Calculated properties

compound  space group  system  method  remark  result
Cl-covered Ge(110)  -  neutral In atom on Ge's site, 1.36 nm² cell  HSE06-D3(BJ)//r2SCAN+rVV10  r2SCAN+rVV10 missed its lab check; includes the strain of a crowded layer  segregation energy from the sixth atomic layer to the second atomic layer (negative if favourable) -0.02 eV; segregation energy from the sixth atomic layer to the third atomic layer (negative if favourable) -0.05 eV; segregation energy from the sixth atomic layer to the fourth atomic layer (negative if favourable) -0.06 eV; segregation energy from the sixth atomic layer to the top atomic layer, with that site's Cl gone to the gas as ½ Cl2 (negative if favourable) 0.76 eV
Langmuir–Hinshelwood step MoOF<sub>4</sub>* + H* → MoOF<sub>3</sub>* + HF* on the (110) surface of Mo precovered with 10.7 H per nm²  -  periodic surface cell of 1.12 square nanometres  harmonic transition-state theory on rev-vdW-DF2  this method missed its lab check on clean surfaces' barriers; the barrier may be too high, as the path starts above the reactants' lowest state; the barrier may be too low, as DFT didn't follow the whole path; may be too fast, as any rise to the separated fragments isn't counted  log10 of the forward rate constant in s⁻¹ (200 °C, per site at unit coverages) -3.9; log10 of the forward rate constant in s⁻¹ (300 °C, per site at unit coverages) -0.9; log10 of the forward rate constant in s⁻¹ (400 °C, per site at unit coverages) 1.3
non-centrosymmetric orthorhombic HfO<sub>2</sub> (Pca2_1) with a cation-site La fraction of 12.5%, a compensating O-site vacancy fraction of 3.12% and the dopants filling neighbouring cation sheets one at a time perpendicular to the a direction  -  stress-free Hf<sub>28</sub>La<sub>4</sub>O<sub>62</sub> cell, monodomain, 1 = long axis, 3 = polarization direction with fluorite as the nonpolar reference  r2SCAN+rVV10  not checked against measurements  piezoelectric constant d33 -1.0 pm/V; piezoelectric constant d31 -0.8 pm/V; piezoelectric constant d32 -1.4 pm/V; piezoelectric constant d15 0.2 pm/V; piezoelectric constant d24 10.4 pm/V; piezoelectric constant d33,f of a clamped film (along c) -1.73 pm/V
iridium oxide (IrO<sub>2</sub>)  P4<sub>2</sub>/mnm  zinc atom occupying an iridium lattice site (ZnIr)  r2SCAN meta-GGA  -  Bader charge of Zn 1.45 e; magnetic moment of Zn 0 μB; relaxation volume -0.1 Å³; shortest Zn-O distance 2.01 Å